Calculated properties

| Formula | Functional | Remark | Static (relaxed-ion) inverse interfacial capacitance [m²/F] | ΔEOT (relaxed ions) [Å] |
|---|---|---|---|---|
| cubic MgAl2O4(100)/GdFeO3-type SrRuO3(010) stack | r²SCAN+rVV10 | an idealized interface; this method failed its lab check | 2.0 | 0.7 |
| cubic BaF2(110)/tetragonal TiAl(001) stack | r²SCAN+rVV10 | an idealized interface; this method failed its lab check | -2.6 | -0.9 |
| orthorhombic SrZrO3(101)/face-centered cubic Pd(100) stack | r²SCAN+rVV10 | it rests on a soft mode; an idealized interface; this method failed its lab check | -0.2 | -0.1 |
| orthorhombic YAlO3(001)/face-centered cubic Rh(110) stack | r²SCAN+rVV10 | an idealized interface; this method failed its lab check | -0.7 | -0.2 |
| Pm-3m LaAlO3(110), distorted by relaxation, on Im-3m Mo(110) | r²SCAN+rVV10 | an idealized interface; this method failed its lab check | 0.2 | 0.1 |
| tetragonal MgF2(101)/tetragonal MoO2(100) stack | r²SCAN+rVV10 | an idealized interface; this method failed its lab check | 0.9 | 0.3 |
| ferroelectric orthorhombic HfO2(100)/fcc Cu(100) stack | r²SCAN+rVV10 | an idealized interface; this method failed its lab check | 0.7 | 0.2 |
| epitaxial SrZrxTi1−xO3 (x = 0.75)/Ge(100) stack, with 6 added O atoms | r²SCAN+rVV10 | it rests on a soft mode; an idealized interface; not checked against measurements | 6.4 | 2.2 |
| orthorhombic AlGaN2(100)/hexagonal WC(11-20) stack | r²SCAN+rVV10 | an idealized interface; this method failed its lab check | 0.2 | 0.1 |
| cubic SrTiO3(110) (distorted by relaxation)/ML WS2 stack | r²SCAN+rVV10 | it rests on a soft mode; an idealized interface; this method failed its lab check | 8.0 | 2.7 |
| P63mc AlN(11-20) on Im-3m Nb(100) | r²SCAN+rVV10 | an idealized interface; this method failed its lab check | -1.1 | -0.4 |
| trigonal Si3N4(10-10)/face-centered cubic Rh(110) stack | r²SCAN+rVV10 | an idealized interface; this method failed its lab check | -1.8 | -0.6 |
| P4/nmm LaOF(001) on P-6m2 WC(10-10) | r²SCAN+rVV10 | an idealized interface; this method failed its lab check | 0.1 | 0.0 |
| orthorhombic Si2CN4(100)/hexagonal Ti(0001) stack, which rearranged | r²SCAN+rVV10 | an idealized interface; this method failed its lab check | -4.0 | -1.4 |
| Fm-3m ZrO2(111), distorted by relaxation, on Fm-3m TaN(100) | r²SCAN+rVV10 | it rests on a soft mode; an idealized interface; this method failed its lab check | 0.0 | 0.0 |
| Pnma LaYO3(001) on Fm-3m Cu(110) | r²SCAN+rVV10 | it rests on a soft mode; an idealized interface; this method failed its lab check | 0.5 | 0.2 |